Computed values

Within r²SCAN, Li on the Ni site in L12 Ni3Pt [No. 221] (1/24 substitution) is found to have an electronic DOS in a window of about ±0.4 eV centered on the Fermi energy of 1.077 states/eV per atom, a DOS spin polarization near E_F of -70.51 %, a total spin moment per cell of 21.82 μB and a largest local spin magnetic moment μ_spin of 0.978 μB.

Within BEEF-vdW, C on the O site in La2O [No. 123] (1/8 substitution) is found to have an electronic DOS in a window of about ±0.4 eV centered on the Fermi energy of 0.950 states/eV per atom.

The neutral vanadium vacancy in NbTaV2O8 [No. 71] (36-atom host supercell) was studied in r2SCAN+D3(BJ), where its electronic DOS in a window of about ±0.4 eV centered on the Fermi energy equals 0.216 states/eV per atom, its DOS spin polarization near E_F equals 98.83 %, its total spin moment per cell equals 7 μB and its largest local spin magnetic moment μ_spin equals 1.451 μB.

Sn4AuPd6Cu [No. 164] was studied in GGA-PBEsol, where its electronic DOS in a window of about ±0.4 eV centered on the Fermi energy equals 0.374 states/eV per atom.

V5RuGe2 [P-4m2] was studied in HISS, where its electronic DOS in a window of about ±0.4 eV centered on the Fermi energy equals 0.376 states/eV per atom.

WV3Ta2 [No. 166] was studied in r2SCAN+SOC, where its electronic DOS in a window of about ±0.4 eV centered on the Fermi energy equals 0.664 states/eV per atom.

The neutral Ge vacancy in ZnAu4Ge [No. 70] (36-atom host supercell) was studied in HSE, where its electronic DOS in a window of about ±0.4 eV centered on the Fermi energy equals 0.297 states/eV per atom.

Within HISS, As on the Mo site in A15 AlMo3 (1/24 substitution) is found to have an electronic DOS in a window of about ±0.4 eV centered on the Fermi energy of 0.352 states/eV per atom.

Within r2SCAN+rVV10, Ag substituting for Pt in RuPt2Al4 [R-3m] (1 in 8) (remark: doubtful) is found to have an electronic DOS in a window of about ±0.4 eV centered on the Fermi energy of 0.211 states/eV per atom.

Ge on the Sb site in Y3Sb2S [No. 164] (1/8 substitution) was studied in AM05, where its electronic DOS in a window of about ±0.4 eV centered on the Fermi energy equals 0.278 states/eV per atom.

Within HSE, Ag on the Ni site in MgCu2-type Ni2Ce (1/16 substitution) is found to have an electronic DOS in a window of about ±0.4 eV centered on the Fermi energy of 0.900 states/eV per atom.

Within r2SCAN+rVV10, Au substituting for Ag (10-fold site) in CaAg6Ga4 [P-6m2] (1 in 18) is found to have an electronic DOS in a window of about ±0.4 eV centered on the Fermi energy of 0.340 states/eV per atom.

A neutral Ni-on-Hf antisite defect in Al3Ni4Hf [No. 166] (32-atom host supercell) was studied in optB88-vdW, where its electronic DOS in a window of about ±0.4 eV centered on the Fermi energy equals 0.529 states/eV per atom.

Ga on the Ge site (site 1 of 2) in Rh2MgSrGe2 [No. 99] (1/8 substitution) was studied in GGA-PBEsol, where its electronic DOS in a window of about ±0.4 eV centered on the Fermi energy equals 0.400 states/eV per atom.

Within HSEsol, the neutral Ni vacancy (site 3 of 3) in Ni7B3 [No. 186] (40-atom host supercell) is found to have an electronic DOS in a window of about ±0.4 eV centered on the Fermi energy of 0.328 states/eV per atom.

Ni on the Pt site (11-fold site) in Pt2Si [No. 157] (1/18 substitution) was studied in GGA-PBEsol, where its electronic DOS in a window of about ±0.4 eV centered on the Fermi energy equals 0.214 states/eV per atom.

Cd on the Sn site in Sn4CuNi [No. 123] (1/16 substitution) was studied in WC, where its electronic DOS in a window of about ±0.4 eV centered on the Fermi energy equals 0.402 states/eV per atom.

The neutral Hf vacancy (site 2 of 2) in ordered Hf0.75Zr0.25N [No. 187] (32-atom host supercell) was studied in BEEF-vdW, where its electronic DOS in a window of about ±0.4 eV centered on the Fermi energy equals 0.260 states/eV per atom.

Sn2TiS2Te3Se [No. 8] was studied in rev-vdW-DF2, where its electronic DOS in a window of about ±0.4 eV centered on the Fermi energy equals 0.339 states/eV per atom and its E_mix (ref. TiSn2S2Se4 and TiSn2S2Te4, both C2/m) equals -13.36 meV/atom.

kotulskite (PdTe) [P63/mmc] was studied in rev-vdW-DF2, where its electronic DOS in a window of about ±0.4 eV centered on the Fermi energy equals 0.530 states/eV per atom.

Ge substituting for Si in YPt2Si [Pnma] (1 in 8) was studied in GGA-PBEsol, where its electronic DOS in a window of about ±0.4 eV centered on the Fermi energy equals 0.373 states/eV per atom.

The neutral Ag vacancy in CuAg2Mg4 [No. 166] (28-atom host supercell) was studied in r2SCAN-L, where its electronic DOS in a window of about ±0.4 eV centered on the Fermi energy equals 0.340 states/eV per atom.

The neutral Mn vacancy in MnCu4Se4 [No. 121] (36-atom host supercell) was studied in GGA-PBEsol, where its electronic DOS in a window of about ±0.4 eV centered on the Fermi energy equals 0.529 states/eV per atom, its DOS spin polarization near E_F equals 33.94 %, its total spin moment per cell equals 8.293 μB and its largest local spin magnetic moment μ_spin equals 3.220 μB.

Cd on the Zn site (next to 4 Hf, 4 Y and 3 Zn) in Zn2Hf3Y2 [No. 160] (1/8 substitution) was studied in GGA-PBEsol, where its electronic DOS in a window of about ±0.4 eV centered on the Fermi energy equals 0.713 states/eV per atom.